{"formula": "Ti₂Sn₃Se₁₀ (titanium tin selenide)", "sg": "C2/m, monoclinic", "case": "two-dimensional crystal, 2-layer slab", "xc": "DFT (LDA)", "work function [eV]": 6.08}